[LAK ΔSCF on r²SCAN geometries] amorphous In-Ga-Zn oxide (In:Ga:Zn = 2:1:3), O atom (neighbours Zn at 1.96 Å (which has 4 O), Ga at 1.99 Å (5 O), Zn at 2.03 Å (4 O), Zn at 2.06 Å (4 O); 3.7 Å from the defect) at interstitial H (charge -1; as H on metal; nearest metals Zn at 1.7 Å, Zn at 1.7 Å, Zn at 2.6 Å, Zn at 2.7 Å and Zn at 3.0 Å) (remark: not checked against measurements; a learned potential made the glass; usually not the lowest form at this charge; includes a lasting rearrangement of the glass; without the cell's charged background, about 0.2 eV higher per unit of positive charge): ΔBE(O 1s) relative to the O mean in the defect-free film = -0.09 eV
[HSE06 ΔSCF on r²SCAN+rVV10 geometries] am-HfO2 with a surface OH concentration of 6.7 per nm², O atom (bonded to C and Ti, and to Hf of the surface; one of 3 alike) of intact adsorbed Ti(OMe)4, surface concentration Γ = 0.84 nm⁻² (remark: not checked against measurements; one small patch, and a learned potential made the glass; a bond of the surface opens): core-level O 1s binding-energy shift (relative to O bonded to C and Ti in gaseous Ti(OMe)4) = -0.86 eV
[PBEsol ΔSCF on HSE06 geometries] amorphous Al2O3 on amorphous SiO2, O atom (bonded to 3 Si at 1.70 to 1.83 Å; 4.1 Å from the defect's centre; 2.0 Å into the amorphous SiO2 from the interface) at an O vacancy (charge +2; 3.1 Å into the amorphous SiO2 from the interface) in a stack (remark: atoms' shifts narrowly missed their lab check; one small model of the interface; atoms move off their sites; includes this model's interface dipole): ΔBE(O 1s) vs. the interior mean of defect-free amorphous Al2O3 = 3.29 eV, initial-state part of ΔE_B(O 1s) w.r.t. the mean E_B of interior sites in amorphous Al2O3 with the defect absent = 2.98 eV, O 1s final-state shift, referenced to the mean peak position in the interior of the pristine amorphous Al2O3 = 0.31 eV
[HSE06 ΔSCF on r²SCAN+rVV10 geometries] OH-terminated α-cristobalite SiO2(101) bearing 4.9 single Si–OH groups per square nanometer, O atom (in C7H9MgO3; bonded to C and O; one of 2 alike) of the adsorbed product of the step O-Mg(EtCp)* + O3 → O-Mg(EtCpO3)* (earlier: Mg(EtCp)2 binds at O-H and loses EtCp as EtCpH), surface concentration Γ = 0.61 nm⁻² (remark: not checked against measurements; the product may have lower forms; less sure, as electrons probably drifted into a level that the hole pulls down): O 1s binding energy minus that of O bonded to O in gaseous O3 = -3.56 eV
[LAK ΔSCF on r²SCAN geometries] a-Ga-Zn-O (cation ratio Ga:Zn = 1:5), O atom (of a hydroxyl; neighbours Zn at 1.97 Å (which has 4 O), Zn at 1.98 Å (4 O), Zn at 2.46 Å (5 O); H at 0.971 Å; 0.97 Å from the defect) at interstitial H (charge +1; as a hydroxyl; nearest metals Zn at 2.3 Å, Zn at 2.3 Å, Zn at 2.5 Å, Zn at 2.6 Å and Zn at 2.6 Å) (remark: a learned potential made the glass; without the cell's charged background, about 0.2 eV higher per unit of positive charge): ΔBE(O 1s) relative to the O mean in the defect-free film = 1.28 eV
[HSE06 ΔSCF] 4H-SiC slab with SiO2-covered polar surfaces, O atom (bonded to 2 Si at 1.63 to 1.66 Å with an angle of 164°; 3.5 Å from the defect's centre; 1.0 Å into the amorphous SiO2 from the interface at the Si face (0001) of 4H-SiC) at an O vacancy with added F (charge 0; spin moment 1 μB; 1.0 Å into the amorphous SiO2 from the interface at the Si face (0001) of 4H-SiC) in a stack (remark: atoms' shifts narrowly missed their lab check; one small model of the interface; the mean of any spin-split line): O 1s core-level shift relative to the same atom in the defect-free structure = 0.05 eV
[HSE06 ΔSCF on r²SCAN geometries] m-ZrO2, Sr(Zr)-V(O), charge 0, on the O site with 3 Zr at 2.05 to 2.16 Å, atom: O with 2 Zr at 1.96 to 2.07 Å and 1 Sr at 2.28 Å, 2.3 Å from the defect (remark: such values missed their lab check): O 1s BE shift referenced to the same crystallographic site in the pristine host = -0.62 eV, O 1s core-level binding energy shift relative to the average over O sites in the perfect crystal = -0.87 eV
[HSE06 ΔSCF] amorphous InGaZnO4 capped with amorphous Al2O3, O atom (bonded to 2 Ga at 1.78 to 1.95 Å and 1 Al at 1.94 Å; 3.9 Å from the defect's centre; 0.8 Å into the amorphous InGaZnO4 from the interface) at an O vacancy with added 2 H (charge +2; 1.7 Å into the amorphous InGaZnO4 from the interface) in a stack (remark: atoms' shifts narrowly missed their lab check; one small model of the interface): ΔBE(O 1s) vs. the interior mean of defect-free amorphous InGaZnO4 = 0.67 eV